Computed values

r2SCAN+rVV10 gives lutetium-doped wurtzite GaN (8.33% of cation sites) ((0001) film at -1% biaxial strain, one quasi-random Ga44Lu4N48 cell) (remark: not checked against measurements) a unit-cell dimension a of 3.189 Å and a unit-cell edge c of 5.237 Å.
DFT (r2SCAN) predicts that oxygen vacancy with incorporated hydrogen near the interface between amorphous HfO$_{2}$ and the amorphous InGa$_{3}$Zn$_{2}$O$_{8}$ beneath it (0.1 Å into the amorphous HfO2 from interface 2) (remark: one site in one model; the defect moves or rebonds away from this site; a lower structure may be missing; the passivant doesn't stay bonded at the defect; a nearby site is lower; a lower state of another sort isn't counted; not checked against measurements) has an E$_{b}$(H) referenced to H interstitial 3.8 Å inside a-HfO$_{2}$, bound > 0, E$_{F}$ = E$_{V}$ of a-InGa$_{3}$Zn$_{2}$O$_{8}$ of -1.11 eV, a binding energy (positive if bound) relative to interstitial H 3.8 Å into the amorphous HfO$_{2}$, Fermi level at mid-gap of amorphous InGa$_{3}$Zn$_{2}$O$_{8}$ of -1.11 eV and a binding energy (positive if bound) relative to interstitial H 3.8 Å into the amorphous HfO$_{2}$, Fermi level at the CBM of amorphous InGa$_{3}$Zn$_{2}$O$_{8}$ of -1.11 eV.
r2SCAN+rVV10 gives SiH$_{4}$ on the AlN(0001) surface with 3/4 ML OH and 1/4 ML H$_{2}$O on the top Al atoms (coverage 1.00 per nm², intact) (remark: the slab has an unscreened polarization field; the surface is metastable, as it has a lower form) a total Bader charge summed over the adsorbate atoms, net of nuclear charge of 0.01 e and an adsorption-induced vacuum level shift of 0.04 eV.
B2GP-PLYP-D3(BJ)//ωB97X-D3(BJ) gives the gas-phase dissociative ionization e⁻ + GaMe2(OAc) → GaMe2⁺ + OAc + 2 e⁻ (remark: not checked against measurements) a thermochemical threshold at 0 K of 10.91 eV.
DFT (PBEsol) gives the Σ3 (44-5)/(-2-27)[1-10] asymmetric tilt grain boundary in CsCl-type RuAl (remark: not checked against measurements) a separation work of 4.85 J/m².
r2SCAN+rVV10 gives Sn(NMe2)4 adsorbed on bare Si0.5Ge0.5(100), with buckled dimers (p(2×2)) (coverage 0.82 per nm², reacted: split into SnC6H18N3 (on Ge and Si) and C2H6N (on Si), 1 Sn-N bond opened) (remark: this method missed its lab check; one random arrangement of the alloy; other products may be lower) a ΔE$_{ads}$, reactive, from the gas phase (exothermic < 0) of -5.20 eV.
r2SCAN+rVV10 gives Ta(NMe2)5 adsorbed on a free monolayer of WSe2 (coverage 0.66 per nm², intact) (remark: not checked against measurements) an E$_{slab}$+ads − E$_{slab}$ − E$_{ads}$,free of -0.79 eV.
DFT (r2SCAN) predicts that a Zn atom (bonded to 4 O; 2.72 Å from the defect) at an O vacancy holding one H (charge -1; as H on metal; the missing O was bonded to 1 In and 2 Zn; nearest metals Zn at 1.6 Å, Zn at 1.9 Å, In at 2.0 Å, Zn at 3.0 Å and Zn at 3.1 Å) in amorphous In-Ga-Zn oxide (In:Ga:Zn = 1:1:2) (remark: not checked against measurements; a learned potential made the glass; it may ionize in a larger cell; metals trap two of the electrons, and in HSE06 such forms are almost never as stable as charge +1; without the cell's charged background, about 0.2 eV higher per unit of positive charge; with the core hole its sign may differ) has a ΔE$_{B}$(Zn 1s, initial state) with respect to the pristine-film Zn average of 0.51 eV and a Zn 1s BE shift (initial state only, same atom, defective minus pristine) of -0.06 eV.
PW6B95-D3(BJ)//ωB97X-D3(BJ) gives the product complex of the gas-phase reaction Si(CH3)2(N(CH3)2)2 + HOSiH2OSiH2OH → Si(CH3)2(N(CH3)2)(OSiH2OSiH2OH) + HN(CH3)2 (singlet; second reactant: a molecular model of a pair of neighbouring silanols; surface modeled: silica) (remark: not checked against measurements) an enthalpy relative to the separated reactants at 298 K of -127.5 kJ mol⁻¹.
hybrid DFT (HSE06) gives interstitial H (H$_{i}$) in GaP (gallium(III) phosphide) (charge 0, spin 1/2, about C3v symmetry, nucleus: Ga with 4 P at 2.35 to 2.38 Å and 1 H at 2.53 Å, 3.9 Å from the atom with the most spin, mean of 3 alike) (remark: this charge is never the stable one; the isotropic part lacks core polarization) an A$_{iso}$(⁶⁹Ga) of 241 MHz and a Ga-69 dipolar hyperfine constant A$_{dip}$ (A∥ = A$_{iso}$ + 2A_dip) of 8.33 MHz.
HSE06 on r2SCAN+rVV10 geometries gives Ga-doped zinc-blende Al$_{0.83}$Sc$_{0.17}$N (33.3% of cations replaced) (stress-free, one quasi-random Al24Ga16Sc8N48 cell) (remark: not checked against measurements) an energy relative to the wurtzite phase of 61.9 meV per formula unit.
r2SCAN+rVV10//PBE0-D3(BJ) predicts that the gas-phase reaction AlH2(acac) → AlH2 + acac (acac: acetylacetonate) (remark: not checked against measurements) has a 298 K enthalpy of reaction of 565.8 kJ mol⁻¹.
DFT (r2SCAN) gives a (2 1 1) slab of Cu (copper) (space group Fm$\bar{3}$m, No. 225) (15.3 Å slab, relaxed in the 1×1 cell, cut between atomic planes 0.73 Å apart, for the outermost Cu atom) an outward relaxation relative to the bulk-terminated position of -0.13 Å, an in-plane shift Δr$_{∥}$ from the bulk lattice site of 0.03 Å, a Bader charge of -0.03 e and a nearest-neighbor Cu-Cu distance of 2.435 Å.
r2SCAN+rVV10 predicts that the etch step *RuO2 + *F → RuO2F(g) (the Ru is an adatom, and takes F from the terrace) on Ru(0001) at a terrace loading of 4.0 F/nm² (1.01 nm² cell) (remark: a structure isn't fully relaxed; the saddle covers only part of the step) has a r(Ru-F) at the TS, bond formed of 3.03 Å, a r‡(Ru-F), shorter of two cleaved bonds of 2.04 Å, a r‡(Ru-F), longer of two cleaved bonds of 3.91 Å and a minimum possible magnitude of the TS imaginary frequency of 71 cm-1.
optB88-vdW//r2SCAN+rVV10 gives the reaction N-H* + Hf(NO3)4 → N-Hf(NO3)3* + HNO3 on β-Si$_{3}$N$_{4}$(0001) with mixed OH/NH termination (6.0 and 6.0 groups per nm², respectively) (1.50 nm² cell) (remark: r2SCAN+rVV10 missed its lab check on barriers; includes a surface proton's move; other bonds change too; the slab has a lower form) a reaction barrier from the adsorbed state of 2.13 eV.
HSE06 on r2SCAN geometries gives a Ga atom (bonded to 4 O at 1.82 to 1.85 Å) (the higher in coupling of 2 such) in amorphous In-Ga-O with In:Ga = 1:5 (defect-free, quenched sample 2) (remark: such values missed their lab check; a learned potential made the glass) a ⁷¹Ga quadrupolar coupling constant C_Q of -9.7 MHz.
harmonic transition-state theory on RPBE//rev-vdW-DF2 gives the reaction cyclo[C(CH2CH3)(O)CHCHCHCH]* → CH3CH2C(O)CHCHCHCH* on Rh(111) a 200 °C forward rate constant, log10(k/s⁻¹) of 6.8, a 300 °C forward rate constant, log10(k/s⁻¹) of 7.9, a 400 °C forward rate constant, log10(k/s⁻¹) of 8.8 and a log10(k$_{rev}$/s⁻¹) at 300 °C of 4.7.
r2SCAN ΔSCF on r2SCAN+rVV10 geometries gives an N atom (bonded to 2 C and Ta; one of 2 alike) of intact adsorbed Ta(NMe2)5 on amorphous InGaZnO4 with 6.9 OH per nm² (coverage 0.86 per nm²) (remark: not checked against measurements; one small patch, and a learned potential made the glass; the surface is metastable, as it has a lower form; at best metastable, as a reacted form is lower) a core-level N 1s binding-energy shift (relative to N bonded to 2 C and Ta in gaseous Ta(NMe2)5, 1.44, 1.45 and 2.03 Å from its heavy neighbours) of -0.64 eV, an initial-state part of the N 1s shift (relative to N bonded to 2 C and Ta in gaseous Ta(NMe2)5, 1.44, 1.45 and 2.03 Å from its heavy neighbours) of 0.35 eV and a final-state (screening) part of the N 1s shift (relative to N bonded to 2 C and Ta in gaseous Ta(NMe2)5, 1.44, 1.45 and 2.03 Å from its heavy neighbours) of -0.99 eV.
DFT (r2SCAN) gives a •C≡Si_3 centre near the polar-face 4H-SiC/SiO$_{2}$ interface (0.8 Å into the 4H-SiC from interface 2, the C face, (000-1), of 4H-SiC against SiO2, total charge 0, reaction: C-H → bare C + H on a nearby anion) (remark: one path at one site in one model; only H's modes are counted; the same calculation in HSE06 missed its lab check) a ZPE correction to E$_{a}$,fwd with ordinary hydrogen (protium) of -0.129 eV, a forward-barrier shift from zero-point motion with deuterium of -0.091 eV, a zero-point shift of the backward barrier, protium of -0.140 eV, a ZPE correction to the reverse activation energy (D) of -0.099 eV, a ZPE correction to ΔE$_{rxn}$ with ordinary hydrogen (protium) of 0.011 eV and a difference in zero-point energy between products and reactants, with deuterium of 0.008 eV.
PBEsol ΔSCF on r2SCAN+rVV10 geometries predicts that a surface C atom (bonded to 3 H, and to C of the adsorbate; 1.6 Å below the adsorbate-free surface's top heavy atom) beside reacted MeCHO (turned into C3H7O (with CH3 from the slab, on Si)) on amorphous SiO$_{2}$ with 4.1 Si-CH$_{3}$ groups/nm² (coverage 0.69 per nm²) (remark: its lab check passed, but had no case like this; one small patch, and a learned potential made the glass; other products may be lower) has a C 1s core-electron binding energy (CEBE) from the adsorbate-free substrate's vacuum level on a scale anchored to one measured line of 289.28 eV.
PBE0-D3(BJ) predicts that the gas-phase reaction SiMe3(NEt2) + NH3 → SiMe3(NH2) + HNEt2 (remark: not checked against measurements; the barrier from the reactants' complex may be much higher) has an enthalpy of activation at 298 K (one step, relative to separated reactants) of 130.4 kJ mol⁻¹ and an Eyring activation entropy of one step at 298 K and 1 bar, with separated reactants as reference of -167 J/(mol K).
harmonic transition-state theory on rev-vdW-DF2 gives the reaction MoO2Cl2* → MoO2Cl* + Cl* on Si-terminated tetragonal MoSi2(112) precovered with 7.3 O per nm² (1.24 nm² cell) (remark: this method missed its lab check on clean surfaces' barriers; the layer has a lower arrangement that the search missed; the surface itself rearranges; may include a further rebuilding of the surface; may be too fast, as any rise to the separated fragments isn't counted) a log10(reaction probability per collision from the gas) at 300 °C, site blocking by the layer ignored of 0.0.
optB86b-vdW on r2SCAN geometries predicts that Ta migration by the vacancy mechanism in Ti5Si3 (space group P63/mcm) (on Ti's site, paired with a vacancy of Ti, rich limits set by the pure elements or spontaneous vacancies, ignoring other compounds) (remark: the same calculation in r2SCAN missed its lab check; diffusion in real samples may be far faster) has a diffusion activation energy at the equilibrium vacancy concentration under Ti-rich conditions of 5.85 eV and a diffusion activation energy at the equilibrium vacancy concentration under Si-rich conditions of 4.61 eV.
RPBE//rev-vdW-DF2 predicts that the reaction Ir(acac)(CO)* → Ir(CO)* + acac* on Ir(211) (acac: acetylacetonate) (remark: the barrier may be too low, as DFT didn't follow the whole path) has an energy barrier for the surface reaction from the adsorbed initial state of 0.07 eV.
r2SCAN+rVV10 gives a shorted capacitor of wurtzite AlN (0001) between VN(110) electrodes (8 cation planes thick, rock-salt VN strained to fit the film, abrupt single-domain model) (remark: not checked against measurements; the electrode is strained by up to 7.3%; an electrode reconstructed) an out-of-plane polarisation at the film centre normalised to the bulk value of 99 %.
HSE06-D3(BJ)//r2SCAN+rVV10 predicts that bis(ethylcyclopentadienyl)ruthenium adsorbed on a full inhibitor layer of aniline (bound by aniline + OH* → C6H6N* + H2O; 4.5 per nm²), less one molecule per cell, on a-Al$_{2}$O$_{3}$ slab with 7.2 surface OH per nm² (1.11 nm² cell) (remark: not checked against measurements; crowded by its periodic images; one patch of a glass that a learned potential made; the slab has a lower form) has an adsorption energy for molecular (undissociated) adsorption, negative if favourable of -0.80 eV.
r2SCAN+rVV10 predicts that an antiparallel bilayer of MoS2 with its upper layer shifted 1/6 of the cell's long diagonal from AbA AcA stacking (sites lettered from the bottom, anions in capitals, AbA BaB is at 1/3) (remark: not checked against measurements) has a total energy relative to the AbA BaB configuration of 43.01 meV per unit cell and a spacing of the atomic planes bounding the van der Waals gap of 3.445 Å.
ωB97M-V//ωB97X-D3(BJ) predicts that electron-impact cracking of SiFCl gas to SiF⁺ + Cl + 2e⁻ (remark: not checked against measurements) has a thermochemical threshold at 0 K of 11.90 eV.
optB88-vdW//rev-vdW-DF2 gives the reaction W(OH)Cl4* + H* → WCl4* + H2O* on W(110) (remark: this method puts whole depositions too far uphill) a reaction energy with each species adsorbed separately of 0.83 eV.
DFT (PBEsol) predicts that layered hexagonal AlN (layers constrained to be planar) with 25% of all cations replaced by B, exclusively in alternate basal planes (stress-free, Al36B12N48 cell) (remark: not checked against measurements) has an energy relative to the wurtzite phase of 296.7 meV per formula unit.
r2SCAN+rVV10//rev-vdW-DF2 gives the reaction Ti(cyclo[CCHCHCHCHCH])* → Ti* + cyclo[CCHCHCHCHCH]* on Si-terminated C54-TiSi2(111) (remark: this method puts whole depositions too far uphill) a reaction energy with each species adsorbed separately of 0.90 eV.
rev-vdW-DF2 gives Ni/Si-terminated NiSi(111): SiH$_{3}$OC(CH$_{3}$)(CHC(CH$_{3}$)(O))* -> acac* + SiH$_{3}$* (acac: acetylacetonate) (remark: this method missed its lab check; a lower, chelated state may have been missed) an energy barrier for the surface reaction from the adsorbed initial state of 0.32 eV.